Calculated properties

With BEEF-vdW, we obtain for Si at the P position (SiP) (next to 4 Al) in Al₃In₃P₂As₄ (P3m1) (substitution level 1/6) (remark: doubtful: it includes the strain energy of another functional's geometry) a substitution energy of 1.9 eV. With rev-vdW-DF2, we obtain for a (100)-oriented surface of Al₅P₄Sb (I-4) (8.8 Å thick) (remark: doubtful: it includes the strain energy of another functional's geometry) a surface formation energy of 1.6 J m⁻². Calculations on Al₂Ag₂TeSe₃ (C2) with TASK yield a calculated band gap Eg of 2.7 eV. Calculations on a neutral vacant Sr site (VSr) in Ag₆SrAs₂ (P4/mmm) (supercell of 36 atoms) with hybrid DFT (HSE06) yield a N(E) within ~0.4 eV of EF of 0.285 states/eV per atom. Calculations on AlCrTaC (P-6m2) with PET-OMat-S (machine-learned potential) yield a c44 of 122.3 GPa, a Voigt-Reuss-Hill Poisson ratio ν_VRH of 0.226, a longitudinal acoustic velocity (polycrystalline average) of 5.889 km/s, a transverse sound velocity vt of the polycrystalline aggregate of 3.504 km/s and an elastic Debye temperature θD of 490.5 K. Calculations on a (010)-oriented surface of Au₃Pd₄ (Immm) (5.9 Å thick) with DFT (r2SCAN) yield an average nearest-neighbor distance of 2.801 Å, a distance between the top and bottom atomic planes of the slab of 3.988 Å and a smallest interatomic separation of 2.776 Å. Calculations on Cu substituting for Fe in Ru2FeAl (R-3m) (1 in 8) with DFT (r2SCAN) (remark: doubtful: it includes the strain energy of another functional's geometry) yield a substitution energy of 1.1 eV. Calculations on ScMgNO (P4/mmm) with hybrid DFT (HSE06) yield a unit cell dimension a of 3.108 Å, a unit-cell edge length c of 4.355 Å, a D_calc of 3.919 g/cm^3, an average nearest-neighbor distance of 2.178 Å and an average distance between Sc and its 6 nearest neighbours of 2.191 Å. With DFT (r2SCAN), we obtain for Zn substituting for Cd (site 2 of 2) in Cd2HgSe3 (R3) (1 in 8) a substitution energy of -0.1 eV. With DFT (r2SCAN), we obtain for a (110)-oriented surface of PdTa (P4/nmm) (4.6 Å thick) a WF of 4.3 eV. Calculations on a (001) film of LaAuIn (about 12 Å thick (on the ordered crystal's own axes), with Ca for the outermost La) with DFT-PBEsol yield a N(E) within ~0.2 eV of EF of 0.727 states/eV per atom. With HISS+SOC, we obtain for a (001)-oriented surface of MnWTa₂ (Pmma) (8.8 Å thick) a calculated band gap Eg of 0.0 eV. Calculations on Ti at the Sc position (TiSc) (site 3 of 3) in Ru₆ZrSc₅ (C2/m) (substitution level 1/10) with SOGGA yield a N(E) within ~0.4 eV of EF of 0.823 states/eV per atom. Calculations on SnCrO₂ (P6₃/mmc) with DFT (r2SCAN) yield a degree of spin polarisation around EF of 9.14 % and a maximum local spin moment of 2.629 Bohr magnetons. With PET-OMat-S (machine-learned potential), we obtain for Sb at the Te position (SbTe) in a sheet of ZrTeS₄ (substitution level 1/6) a substitution energy of -0.7 eV. With MACE-MPA-0 (machine-learned potential), we obtain for CuCo₂NbTa₂ (I4/mmm) an atomic volume of 14 Å3/atom. Calculations on a neutral Cu-on-Zr antisite defect (CuZr) in Cu₂ZrCa (P4/mmm) (supercell of 32 atoms) with DFT (LDA) yield a N(E) within ~0.4 eV of EF of 0.783 states/eV per atom. Calculations on Rh₂CoS₄ (Fd-3m) with hybrid DFT (HSE06) yield a calculated band gap Eg of 0.0 eV. With MACE-MPA-0+D3(BJ) (machine-learned potential), we obtain for the neutral Se self-interstitial (Seᵢ) in Hf₃Se₄Te₂ (C2/m) (27-atom host supercell, chemical potentials taken from the elemental phases) a defect formation energy of 1.2 eV. Calculations on Cu₃Au₂ (R-3m) with PET-MAD-S 1.6 (machine-learned potential) yield an atomic volume of 15 Å3/atom. With HISS, we obtain for β-MoSi₂ (P6₂22) a calculated widest DOS gap near the Fermi level EF of 0.683 eV and a calculated highest occupied to lowest unoccupied eigenvalue gap of 0.683 eV. With DFT (LDA), we obtain for Cd at the Ti position (CdTi) in a sheet of TaZrTiSe₆ (substitution level 1/4) (remark: doubtful: it includes the strain energy of another functional's geometry) a substitution energy of 3.3 eV. Calculations on LuMn2C2 (Fddd) with DFT (LDA) (remark: doubtful: it includes the strain energy of another functional's geometry) yield a ΔEf of -0.4 eV/atom. Calculations on Ni substituting for Co in Rh7Co (Fm-3m) (1 in 4) with DFT (r2SCAN) (remark: not the ground state) yield a N(E) within ~0.4 eV of EF of 1.146 states/eV per atom, a degree of spin polarisation around EF of -7.17 %, a net spin magnetic moment per cell of 15.56 Bohr magnetons and a maximum local spin moment of 2.349 Bohr magnetons. With hybrid DFT (HSE06), we obtain for the (100) surface of Ta3NbV (C2/m) (13.2 Å film) a calculated band gap Eg of 0.0 eV. Calculations on Ga at the Zn position (GaZn) (site 1 of 2) in Zn₂Cd₄STe₅ (P1) (substitution level 1/6) with hybrid DFT (HSE06) yield a calculated widest DOS gap near the Fermi level EF of 1.095 eV and a calculated highest occupied to lowest unoccupied eigenvalue gap of 0.000 eV. With HISS, we obtain for W₂NbTa (Fm-3m) a calculated band gap Eg of 0.0 eV. With vdW-DF2, we obtain for Cu₄Sc₃Si₂ (P-62m) (remark: doubtful: it includes the strain energy of another functional's geometry) a ΔEf of -0.4 eV/atom. Calculations on Se at the In position (SeIn) in Bi2Te3-type In₂Te₃ (substitution level 1/14) with hybrid DFT (HSE06) yield a N(E) within ~0.4 eV of EF of 0.147 states/eV per atom. Calculations on RuMgO₃ (P6₃22) with MACE-MPA-0 (machine-learned potential) yield a Hill-averaged shear modulus GH of 51.61 GPa, a Young's modulus E in the Hill approximation of 136.3 GPa, a c11 of 175.4 GPa, a c12 of 88.17 GPa, a c13 of 77.40 GPa and a c33 of 344.4 GPa. Calculations on neutral O in an interstitial position (Oᵢ) in RhSrNaF₆ (P312) (supercell of 27 atoms) with r2SCAN+D3(BJ) yield a net spin magnetic moment per cell of 2 Bohr magnetons and a maximum local spin moment of 0.781 Bohr magnetons. Calculations on a free-standing 2D crystal of RhPoAt (C2/m) (2L) with r2SCAN+D3(BJ) yield a valence band maximum below the vacuum level of 4.5 eV.